AsAu2InSe4 (P1) by DFT-PBEsol -> E_f -0.09 eV/atom
CoSbTe (P213) by DFT-PBEsol -> E_f -0.26 eV/atom